DFT results

According to PBE0-D3(BJ)//ωB97X-D3(BJ), an intermediate of the gas-phase ligand exchange Hf(N(CH3)2)4 + Al(CH3)2Cl → Hf(N(CH3)2)3Cl + Al(N(CH3)2)(CH3)2 (singlet, with both the old and the new bonds) (remark: not checked against measurements) has an enthalpy change from the free reactants at 298 K of -163.5 kJ/mol.
According to ωB97M-V//ωB97X-D3(BJ), the reactant complex of the gas-phase ligand exchange Ru(CH3)Cp(CO)2 + AlCl3 → Ru(CH3)Cl(CO)2 + AlCpCl2 (S = 0) (remark: not checked against measurements) has an enthalpy change from the free reactants at 298 K of -64.8 kJ/mol.
According to PW6B95-D3(BJ)//ωB97X-D3(BJ), the product complex of the gas-phase protolysis Rh(MeCp)(chd) + CH3OH → Rh(CH3O)(chd) + MeCpH (singlet; MeCpH: 1-methylcyclopentadiene, chd: 1,3-cyclohexadiene) (remark: not checked against measurements) has an enthalpy change from the free reactants at 298 K of 98.2 kJ/mol.
According to ωB97M-V//ωB97X-D3(BJ), the SiBr₃I···AlBrI₂ product complex formed by gas-phase ligand exchange between SiBr₄ and AlI₃ (S = 0) (remark: not checked against measurements) has an enthalpy change from the free reactants at 298 K of -29.6 kJ/mol.
At the PBE0-D3(BJ)//ωB97X-D3(BJ) level, an intermediate of the gas-phase ligand exchange Hf(CH3O)4 + AlCl3 → Hf(CH3O)3Cl + Al(CH3O)Cl2 (singlet, with both the old and the new bonds) (remark: not checked against measurements) shows an enthalpy change from the free reactants at 298 K of -192.8 kJ/mol.
At the ωB97M-V//ωB97X-D3(BJ) level, the entrance-channel complex of the gas-phase WOCl₄ + CH₃SH → WO(CH₃S)Cl₃ + HCl protolysis (S = 0) (remark: not checked against measurements) shows an enthalpy change from the free reactants at 298 K of -57.4 kJ/mol.
According to ωB97M-V//ωB97X-D3(BJ), the product complex of the gas-phase silylation Zr(N(CH3)2)4 + SiH4 → Zr(N(CH3)2)3(SiH3) + HN(CH3)2 (singlet) (remark: not checked against measurements) has an enthalpy change from the free reactants at 298 K of 14.4 kJ/mol.
According to r2SCAN-D4//ωB97X-D3(BJ), the reactant complex of the gas-phase ligand exchange Zr(N(CH3)2)4 + SiH2Cl2 → Zr(N(CH3)2)3Cl + SiH2ClN(CH3)2 (singlet) (remark: not checked against measurements) has an enthalpy change from the free reactants at 298 K of -39.6 kJ/mol.
At the PW6B95-D3(BJ)//ωB97X-D3(BJ) level, the product complex of the gas-phase silylation GaF3 + Si2Cl6 → Ga(SiCl3)F2 + SiCl3F (singlet) (remark: not checked against measurements) shows an enthalpy change from the free reactants at 298 K of -130.8 kJ/mol.
At the ωB97M-V//ωB97X-D3(BJ) level, the entrance-channel complex of the gas-phase W(CH₃O)₃Cl₂ + CH₃OH → W(CH₃O)₄Cl + HCl protolysis (multiplicity = 2) (remark: not checked against measurements; strong spin-orbit coupling is left out) shows an enthalpy change from the free reactants at 298 K of -86.7 kJ/mol.
According to PBE0-D3(BJ)//ωB97X-D3(BJ), the reactant complex of the gas-phase abstraction WH2Cp2 + Br → WHCp2 + HBr (multiplicity = 2) (remark: not checked against measurements; strong spin-orbit coupling is left out) has an enthalpy change from the free reactants at 298 K of -124.5 kJ/mol.
At the PW6B95-D3(BJ)//ωB97X-D3(BJ) level, the product complex of the gas-phase abstraction SiH(N(CH3)2)3 + F → SiH(N(CH2)(CH3))(N(CH3)2)2 + HF (multiplicity = 2) (remark: not checked against measurements) shows an enthalpy change from the free reactants at 298 K of -223.1 kJ/mol.